Simulation summary

otherwise Cl-covered Si(001)-2×1, reaction GeH3C4H9(g) → GeH2C4H9* + H* (dissociative adsorption) at the two atoms of one dimer (bare Si and bare Si), 2.36 nm² cell by transition-state theory on rev-vdW-DF2//r2SCAN+rVV10 (remark: r2SCAN+rVV10 missed its lab check on barriers) => log k (base 10, s⁻¹) referenced to the adsorbed state, T = 400 °C 10.9, log k (base 10, s⁻¹) referenced to the adsorbed state, T = 600 °C 11.3, log k (base 10, s⁻¹) referenced to the adsorbed state, T = 800 °C 11.6, log k (base 10, s⁻¹) referenced to the adsorbed state, T = 1000 °C 11.9
H-covered Si0.5Ge0.5(001)-2×1, strained to the lattice of Si (−2.0%), reaction H* + H* → H2(g) (recombinative desorption) at the two atoms of one dimer (Ge-H and Ge-H), 2.36 nm² cell by transition-state theory on rev-vdW-DF2//r2SCAN+rVV10 (remark: r2SCAN+rVV10 missed its lab check on barriers; a higher saddle may lie on the way; one random arrangement of the alloy; other bonds change too; the surface rearranged as it relaxed) => log10 of the rate coefficient for crossing the barrier, in s⁻¹, at 400 °C -0.5, log10 of the rate coefficient for crossing the barrier, in s⁻¹, at 600 °C 2.8, log10 of the rate coefficient for crossing the barrier, in s⁻¹, at 800 °C 4.8, log10 of the rate coefficient for crossing the barrier, in s⁻¹, at 1000 °C 6.3